[r2SCAN+rVV10] MgCdS2 [P212121]: density = 3.41 g/cm³, cohesive energy = 3.50 eV/atom
[r2SCAN] CuMg2InTe4 [I-42m]: density = 4.77 g/cm³, energy above competing phases = 22 meV/atom, cohesive energy = 3.04 eV/atom
[r2SCAN] SiO2 [C2/m]: density = 2.32 g/cm³, energy above competing phases = 26 meV/atom, cohesive energy = 6.45 eV/atom; vs measured: SiO2 (hexagonal): density = 2650 kg/m³, or 2.65 g/cm³ (298 K); SiO2 (phase not stated): cohesive energy = 6.43 eV per atom (heats of formation)
[r2SCAN] PtSi2 [Pa-3]: density = 8.20 g/cm³, energy above competing phases = 202 meV/atom, cohesive energy = 5.26 eV/atom, states at Fermi level = 0.52 per eV per atom
[r2SCAN] Na3Y4CuSe2S6 [Cm]: density = 3.77 g/cm³, cohesive energy = 4.83 eV/atom
[r2SCAN+rVV10] Rh2SbTe [P-6m2]: density = 9.77 g/cm³, energy above competing phases = 36 meV/atom, cohesive energy = 4.67 eV/atom, states at Fermi level = 0.51 per eV per atom
[r2SCAN+U] Ca7Cu16PdO32 [P2]: density = 5.25 g/cm³, energy above competing phases = 36 meV/atom, states at Fermi level = 0.12 per eV per atom
[r2SCAN+rVV10] Ge2Si3 [P41212]: density = 3.58 g/cm³, energy above competing phases = 48 meV/atom, cohesive energy = 4.47 eV/atom
[r2SCAN+rVV10] LiCaAs [Pnma]: density = 3.34 g/cm³, energy above competing phases = -85 meV/atom, cohesive energy = 3.54 eV/atom
[r2SCAN] Zr3O [P321]: density = 6.67 g/cm³, energy above competing phases = 64 meV/atom, cohesive energy = 6.43 eV/atom, states at Fermi level = 0.41 per eV per atom
[r2SCAN] HfTaIr6 [Fm-3m]: density = 20.88 g/cm³, energy above competing phases = -1 meV/atom, cohesive energy = 7.94 eV/atom, states at Fermi level = 0.47 per eV per atom
[r2SCAN] TiAs2O7 [C2/c]: density = 4.07 g/cm³, energy above competing phases = -47 meV/atom, cohesive energy = 4.92 eV/atom
[r2SCAN] TlMgF3 [Pm-3m]: density = 6.98 g/cm³, energy above competing phases = -1 meV/atom, cohesive energy = 4.36 eV/atom
[r2SCAN+rVV10] CsInS2 [C2]: density = 4.17 g/cm³, energy above competing phases = 19 meV/atom, cohesive energy = 3.59 eV/atom
[r2SCAN] Nb4PS4 [I4/mcm]: density = 3.51 g/cm³, cohesive energy = 5.61 eV/atom, states at Fermi level = 0.193 per eV per atom
[r2SCAN] NaB6 [Pm-3m]: density = 2.04 g/cm³, energy above competing phases = 36 meV/atom, states at Fermi level = 0.15 per eV per atom; vs measured: NaB6 (phase not stated): density = 2.12 g/cm³ (300 K, pycnometric)